Computed values

Within r2SCAN + SOC, n-type carriers in LiB2N2H11 in P21/c, no. 14 is found to have a highest power factor over relaxation time (300 K) of 14 ×10¹⁰ W/(m K² s), a highest power factor over relaxation time (600 K) of 29 ×10¹⁰ W/(m K² s) and a highest power factor over relaxation time (900 K) of 39 ×10¹⁰ W/(m K² s).